Simulation summary

BiCa2SbO6 [R3, rhombohedral]; PBEsol (remark: doubtful); hole effective mass m_h* harmonically averaged over directions 2.541 m₀
AlBa2AsO6 [Fm-3m, cubic]; r2SCAN (remark: doubtful); hole effective mass m_h* harmonically averaged over directions 1.054 m₀
BaB2HfO6 [R-3]; rev-vdW-DF2; hole effective mass m_h* harmonically averaged over directions 4.136 m₀
Cd2InSbO6 [R3]; LDA; hole effective mass m_h* harmonically averaged over directions 2.214 m₀
InAg2BS4 [I-4, tetragonal]; rMS-RPBEl; hole effective mass m_h* harmonically averaged over directions 0.813 m₀
RbBiIn2I6 [R3]; TASK; hole effective mass m_h* harmonically averaged over directions 0.601 m₀
Cd4SSeTe2 [P3m1, trigonal]; r2SCAN+D3(BJ); hole effective mass m_h* harmonically averaged over directions 0.258 m₀
Mg2Ca2Sr2AsP3 [Cm, monoclinic]; HSE06; hole effective mass m_h* harmonically averaged over directions 0.411 m₀; maximum zone-centre phonon frequency ω_max of the modelled cell 343.8 1/cm; alloy formation enthalpy from the Cmc21 parent compounds SrCaMgP2 and SrCaMgAs2 2.759 meV/atom